First-principles data

Calculations on a H interstitial adjacent to a missing O atom ($\mathrm{H_{i}}$–$\mathrm{V_{O}}$) in N$_2$OSi$_2$ (space group #36) (charge -2, spin 1/2, about C1 symmetry, nucleus: N with 3 Si at 1.68 to 1.89 Å, 1.89 Å from the atom with the most spin) with PBEsol on HSE06 geometries yield an isotropic hyperfine parameter A$_{iso}$ of ¹⁴N of 24.7 MHz, a ¹⁴N anisotropic hyperfine constant b (A∥ = a + 2b) of 1.70 MHz, a ¹⁴N nuclear quadrupole coupling constant of -1.88 MHz and a Voronoi spin population of the atom of 0.048 electrons.
With HSE, we obtain for B incorporated on the Ga sublattice adjacent to B incorporated on the Ga sublattice (BGa–BGa) in wurtzite GaN (space group #186) (charge +1, spin 1/2, about C1 symmetry, nucleus: N with 1 B at 1.64 Å and 3 Ga at 1.99 to 2.01 Å, 2.49 Å from the atom with the most spin) an isotropic hyperfine parameter A$_{iso}$ of ¹⁴N of 16.9 MHz, a ¹⁴N anisotropic hyperfine constant b (A∥ = a + 2b) of 4.17 MHz, a ¹⁴N nuclear quadrupole coupling constant of 0.90 MHz, a quadrupole asymmetry parameter of 0.38, a Voronoi spin population of the atom of 0.079 electrons and a PAW-sphere s spin population of the atom of 0.007 electrons.
Calculations on C on Al's site in wurtzite AlN (space group P63mc) (charge +2, spin 1/2, about Cs symmetry, nucleus: N with 3 Al at 1.88 to 1.90 Å, with the most spin) with DD-PBE0 on HSE06 geometries yield an isotropic hyperfine parameter A$_{iso}$ of ¹⁴N of 23.9 MHz, a ¹⁴N anisotropic hyperfine constant b (A∥ = a + 2b) of 37.5 MHz, a ¹⁴N nuclear quadrupole coupling constant of 5.83 MHz and a Voronoi spin population of the atom of 0.829 electrons.
Calculations on Sb on N's site in beta-Si3N4 (space group P63/m) (charge +1, spin 1/2, on the N site with 3 Si at a mean 1.74 Å, about Cs symmetry, nucleus: N with 3 Si at 1.72 to 1.76 Å, 2.87 Å from the atom with the most spin, mean of 2 alike) with DD-PBE0 on HSE06 geometries (remark: this charge is never the stable one) yield an isotropic hyperfine parameter A$_{iso}$ of ¹⁴N of 12.2 MHz, a ¹⁴N anisotropic hyperfine constant b (A∥ = a + 2b) of 2.68 MHz, a ¹⁴N nuclear quadrupole coupling constant of -2.47 MHz and a Voronoi spin population of the atom of 0.052 electrons.
With PBEsol on HSE06 geometries, we obtain for a native N interstitial ($\mathrm{N_{i}}$) in BN (space group #216) (charge 0, spin 1/2, about D2 symmetry, nucleus: N with 1 N at 1.27 Å and 2 B at 1.44 Å, part of the defect and with the most spin, mean of 2 alike) an isotropic hyperfine parameter A$_{iso}$ of ¹⁴N of 5.66 MHz, a ¹⁴N anisotropic hyperfine constant b (A∥ = a + 2b) of 21.3 MHz, a ¹⁴N nuclear quadrupole coupling constant of -4.06 MHz and a Voronoi spin population of the atom of 0.347 electrons.
Calculations on N on O's site next to interstitial F in alpha-quartz SiO2 (space group P3221) (charge -1, spin 1/2, about C1 symmetry, nucleus: N with 2 Si at 1.69 to 1.73 Å, part of the defect and with the most spin) with HSE yield an isotropic hyperfine parameter A$_{iso}$ of ¹⁴N of 27.9 MHz, a ¹⁴N anisotropic hyperfine constant b (A∥ = a + 2b) of 40.2 MHz, a ¹⁴N nuclear quadrupole coupling constant of 5.11 MHz, a quadrupole asymmetry parameter of 0.53, a Voronoi spin population of the atom of 0.848 electrons and a PAW-sphere s spin population of the atom of 0.021 electrons.
Calculations on N at a substitutional site (NGe) in Ge-I (at the measured lattice, charge 0, spin 1/2, about C3v symmetry, nucleus: N with 4 Ge at 2.10 to 2.13 Å, part of the defect, 2.12 Å from the atom with the most spin) with DD-PBE0 on HSE06 geometries (remark: probably depends on the cell's size; sensitive to the k-mesh) yield an isotropic hyperfine parameter A$_{iso}$ of ¹⁴N of 154 MHz, a ¹⁴N anisotropic hyperfine constant b (A∥ = a + 2b) of 0.47 MHz, a ¹⁴N nuclear quadrupole coupling constant of 0.21 MHz and a Voronoi spin population of the atom of 0.070 electrons.